With DFT-PBE, we obtain for HfTa₃NbC₅ in Imm2 (biaxially strained by -0.75% in the (001) plane) a density of electronic states g(E) within roughly 0.2 eV on either side of the Fermi level of 0.289 states/eV per atom, an energy relative to the unstrained structure of 2.716 meV atom⁻¹ and a mean in-plane normal stress in the tension-positive convention of -5.027 GPa. Calculations on CaF2-type nickel disilicide ([001] axis strained uniaxially by -3%) with RPBE yield a density of electronic states g(E) within roughly 0.2 eV on either side of the Fermi level of 0.301 states/eV per atom, a mean magnitude of the group velocity on the Fermi surface of 6.696 10⁵ m/s, an energy relative to the unstrained structure of 2.090 meV atom⁻¹ and a uniaxial stress σ (positive in tension) of -1.955 GPa. With DFT-PBE, we obtain for RhCu₂Al₆ in C2/m ([100] axis strained uniaxially by +2%) (remark: doubtful) a density of electronic states g(E) within roughly 0.2 eV on either side of the Fermi level of 0.269 states/eV per atom. With DFT (LDA), we obtain for BiSbTe₃ in Immm a density of electronic states g(E) within roughly 0.2 eV on either side of the Fermi level of 0.621 states/eV per atom. With PBE+D3(BJ), we obtain for SbTaSe₄ in P6̄m2 a density of electronic states g(E) within roughly 0.2 eV on either side of the Fermi level of 0.635 states/eV per atom. With DFT-PBE, we obtain for CaAl₂Si₂ in P3̄m1 (+3% biaxial (0001) strain at constant perpendicular cell length) a density of electronic states g(E) within roughly 0.2 eV on either side of the Fermi level of 0.159 states/eV per atom, an energy relative to the unstrained structure of 19.18 meV atom⁻¹ and a mean in-plane normal stress in the tension-positive convention of 4.540 GPa. Calculations on CoPd₃ in P4/mmm (under 16 GPa) with DFT-r2SCAN yield a density of electronic states g(E) within roughly 0.2 eV on either side of the Fermi level of 0.794 states/eV per atom, a mean magnitude of the group velocity on the Fermi surface of 4.626 10⁵ m/s, a degree of spin polarisation around E_F of -60.80 % and a max. atomic spin moment m_s of 2.144 μ_B. Measurements on CoPd3 (phase not stated) at ambient pressure find an ordered moment of 2 μB (for Co, neutron diffraction). Calculations on mercury(II) phosphide (Hg₃P₂) in Pn3̄m with DFT-r2SCAN yield a density of electronic states g(E) within roughly 0.2 eV on either side of the Fermi level of 0.331 states/eV per atom. Calculations on NbMoN2 in P3m1 with DFT-PBEsol yield a density of electronic states g(E) within roughly 0.2 eV on either side of the Fermi level of 0.608 states/eV per atom. Calculations on SnGe in P6₃/mmc with DFT-PBEsol yield a density of electronic states g(E) within roughly 0.2 eV on either side of the Fermi level of 0.508 states/eV per atom and a mean magnitude of the group velocity on the Fermi surface of 11.01 10⁵ m/s. Calculations on rock-salt SnAs in Fm-3m with PW91 yield a density of electronic states g(E) within roughly 0.2 eV on either side of the Fermi level of 0.329 states/eV per atom and a mean magnitude of the group velocity on the Fermi surface of 14.49 10⁵ m/s. Calculations on B2 nickel monoaluminide in Pm3̄m with DFT-PBEsol yield a density of electronic states g(E) within roughly 0.2 eV on either side of the Fermi level of 0.410 states/eV per atom and a mean magnitude of the group velocity on the Fermi surface of 7.079 10⁵ m/s.